DFT results

Within PET-MAD (a learned potential), model 2 of the (10-14) boundary between Ru grains with the most tightly packed atom removed from a supercell 4 times the base cell is found to have a grain boundary segregation energy per defect of -1.30 eV, a GB energy of 1.73 J m-2 and an excess volume of 0.249 Å.
Within DFT-r2SCAN, the (134) Σ13 coincidence-site-lattice boundary of rhodium with an interstitial silicon atom in hole 1 is found to have a grain boundary segregation energy per defect of -1.50 eV, a GB energy of 0.958 J m-2, an excess volume of 0.555 Å and a specific resistance of 0.4941 fΩ m².